crystal  space group  case  functional  result
tetragonal HfTiGe  P4/nmm  neutral Ge vacancy (V_Ge), 24-site supercell, all Δμ = 0 relative to the elemental phases  SevenNet-0 (machine-learned potential)  formation energy 3.5 eV
rhombohedral CrCl3  R-3  sheet, 1 layer  rev-vdW-DF2  maximum atom-resolved spin moment 2.843 μ_B
monoclinic Sr2HfPtO6  C2/m  neutral Pt on the Sr site (Pt_Sr), 30-site supercell, all Δμ = 0 relative to the elemental phases  r2SCAN  formation energy 8.3 eV
MgIrP  Pnma  (100) surface, 6.4 Å film  PBEsol  specific surface energy 1.3 J m⁻²
monoclinic Sc2GeO5  C2/c  neutral Sc vacancy (V_Sc) (site 3 of 3), supercell size: 48 atoms  r2SCAN+rVV10  theoretical maximum bandgap in the neighbourhood of the Fermi energy 3.725 eV; theoretical highest occupied to lowest unoccupied eigenvalue gap 0.636 eV
tetragonal WPdNi2Ge2  P4mm  neutral interstitial B (B_i), supercell size: 24 atoms  r2SCAN  density of states within about 0.4 eV of the Fermi energy 0.606 states/eV per atom
rhombohedral ordered CsRb0.5KLi0.5Bi  R3m  -  r2SCAN  polycrystalline shear modulus in the Voigt-Reuss-Hill approximation 5.89 GPa; Young's modulus E in the Hill approximation 15.10 GPa; E_mix (ref. Rb3K2LiBi2 and Cs3K2LiBi2, both R-3m) -0.836 meV/atom; VRH Poisson's ratio 0.281; polycrystalline longitudinal elastic wave velocity v_l 2.176 km s⁻¹; speed of sound (shear waves, polycrystal) 1.201 km s⁻¹
orthorhombic K2HN3C3O3  Cmcm  neutral C vacancy (V_C) (site 1 of 2), 24-site supercell, all Δμ = 0 relative to the elemental phases  PBEsol  formation energy 3.8 eV